Calculated properties

1. Al4HfZr2C6 [R-3m], (10-11) surface, 8.6 Å film: r²SCAN+SOC work function 4.06 eV
2. Sn3Si4C3 [Cm], neutral Sn vacancy (site 1 of 3), 30-atom cell: DFT (LDA) (remark: doubtful: a label or description may not fit the structure that was computed) density of states within about 0.4 eV of the Fermi level 0.169 states/eV per atom
3. SnWO$_{5}$ [C2, no. 5], Bi$_{Sn}$ defect, 1 in 4: WC calculated widest gap near the Fermi level 1.054 eV, calculated gap between filled and empty levels 0.000 eV
4. Mg$_{2}$CuInS$_{4}$ [I$\bar{4}$2m, no. 121], Cl$_{S}$ defect, 1 in 16: hybrid DFT (HSE06) (remark: doubtful: a missing or small moment may come from starting with too little spin, or none) calculated widest gap near the Fermi level 1.526 eV, calculated gap between filled and empty levels 0.000 eV
5. Mn$_{4}$ZrTiSe$_{8}$ [P$\bar{1}$, no. 2]: hybrid DFT (HSE06) largest spin moment on one atom 4.455 μB
6. RhSb3Se4S4 [C2/m]: rMS-RPBEl calculated band gap 0.00 eV
7. Mo3ReS6Te2 [Pmm2], neutral Te-on-S antisite (site 3 of 3), 24-atom cell, from the pure elements: rVV10 formation energy 1.20 eV
8. Ni3Cu [P4/mmm], (110) surface, 3.5 Å film: hybrid DFT (HSE06) calculated band gap 0.00 eV
9. PdNi7 [R-3m]: DFT-PBEsol lattice constant a 2.512 Å, lattice constant c 48.46 Å
10. Au$_{2}$Ga$_{5}$ [C2/c, no. 15], (001) surface, 9.8 Å film: DFT-PBEsol surface energy 0.63 J/m2
11. Cu$_{4}$Ge$_{2}$SeS$_{5}$ [P1, no. 1]: hybrid DFT (HSE06) calculated band gap 1.20 eV
12. Ca$_{2}$Al$_{7}$Ga [C222, no. 21]: DFT-PBEsol density 2.727 g/cm³, mean distance to the nearest neighbour 2.723 Å, lattice constant a 6.090 Å, lattice constant b 11.12 Å, lattice constant c 6.094 Å, mean distance from Al to its 4 nearest neighbours 2.618 Å
13. SrTeO$_{4}$ [Pbcn, no. 60], (100) surface, 8.4 Å film: DFT-PBEsol ionization potential 6.53 eV
14. Zr$_{2}$MoGe$_{6}$ [C222, no. 21], (001) surface, 13.7 Å film: r²SCAN+SOC work function 3.55 eV
15. CsRbPdSe$_{2}$ [Imm2, no. 44]: DFT-PBEsol volume 30.0 Å³/atom
16. CuZn$_{3}$Ga [Cmcm, no. 63], (010) surface, 23.0 Å film: HISS density of states within about 0.2 eV of the Fermi level 0.210 states/eV per atom